Computed values

With DFT (r2SCAN), we obtain for ZnO (R3m, No. 160) a theoretical largest energy gap near the Fermi level of 1.197 eV and a theoretical HOMO-LUMO gap of 1.197 eV. When ZnO (wurtzite, P63mc) is measured, the band gap is 3.37 eV (bulk).
Calculations on Na on the Mg site (site 2 of 4) in Mg4Cd4Se5Te3 (Pm, No. 6) (sublattice concentration 1/8) with DFT (PBEsol) yield an energy of substitution of 1.41 eV.